wurtzite GaN with In on 41.7% of the cation sites, stress-free, one quasi-random Ga28In20N48 cell, uniform polarization reversal through the layered hexagonal structure
functional: r²SCAN+rVV10
mean travel of the anions relative to the cations: 1.321 Å
effective charge of an anion over its travel: -2.97 e

non-crystalline InGaZnO₄ formed by cooling at 3 kelvin per picosecond, In atom (with a share of the trapped electrons; neighbours O at 2.10, 2.25, 2.42 and 2.45 Å; nearest metal Ga at 2.66 Å; 3.48 Å from the defect) at interstitial H (charge -1; as a hydroxyl; nearest metals Ga at 2.4 Å, Zn at 2.5 Å, Zn at 2.9 Å, Zn at 2.9 Å and Ga at 3.1 Å)
functional: LAK ΔSCF on r²SCAN geometries
remark: not checked against measurements; a learned potential made the glass; metals trap two of the electrons, and in HSE06 such forms are almost never as stable as charge +1; without the cell's charged background, about 0.2 eV higher per unit of positive charge
core-level In 3d binding-energy shift (relative to its element's mean in the defect-free film): -0.41 eV

Sn-doped monoclinic HfO₂ (P21/c) with 6.25% of cation sites substituted, εxx = εyy = 0% referred to the polar phase's (111) plane, this phase's own lowest-energy orientation, one SQS realization, Hf₃₀Sn₂O₆₄
functional: r²SCAN+rVV10
remark: not checked against measurements; the monoclinic phase is strongly distorted
shortest edge of the pseudocubic cell: 5.042 Å
middle edge of the pseudocubic cell: 5.162 Å
longest edge of the pseudocubic cell: 5.391 Å

NH₃ on Ru(101̄5)
functional: r²SCAN+rVV10//rev-vdW-DF2
remark: the same calculation in rev-vdW-DF2 missed its lab check
adsorption energy (negative if bound): -1.48 eV

the reaction CH3CHCH2* + O* → CH2CHCH2* + OH* on Cu(111)
functional: harmonic transition-state theory on rev-vdW-DF2
remark: this method missed its lab check on barriers; a lower minimum lies just before the saddle
log10 of the forward rate constant in s⁻¹ (200 °C, per site at unit coverages): 9.1
log10 of the forward rate constant in s⁻¹ (300 °C, per site at unit coverages): 9.7
log10 of the forward rate constant in s⁻¹ (400 °C, per site at unit coverages): 10.1

GaN, H-on-N substitution (H_N)
functional: r²SCAN with HSE06 band edges
remark: such peaks were too low in GaN
emission peak if radiative (hole capture at charge 0): 1.08 eV

polar orthorhombic (Pca21) Hf0.5Zr0.5O2 with Gd on 6.25% of the cation sites, Ce on 3.12% of the cation sites and compensating vacancies on 1.56% of the O sites, stress-free, one quasi-random Zr15Hf14Gd2CeO63 cell, single domain, axis 1 the long one and 3 along the polarization as counted from fluorite
functional: r²SCAN+rVV10
remark: not checked against measurements
piezoelectric constant d33: -2.5 pm/V
piezoelectric constant d31: -1.3 pm/V
piezoelectric constant d32: -3.0 pm/V
piezoelectric constant d15: -1.6 pm/V
piezoelectric constant d24: 8.0 pm/V
piezoelectric constant d33,f of a clamped film (along c): -3.90 pm/V

interstitial hydrogen near the interface between SiO₂ and Si(111), 2.5 Å on the Si side of interface 2, coordinated by 2 Si at charge +1 and by 1 Si at charge -1
functional: HISS
remark: one site in one model; shallow levels aren't counted
stable charge with the Fermi level at the VBM of Si: 1 e
stable charge with the Fermi level at the CBM of Si: -1 e